Calculations on the (010) facet of V4NiGa (Cmmm) (t_film = 12.4 Å) with r2SCAN meta-GGA yield a workfunction of 5.16 eV.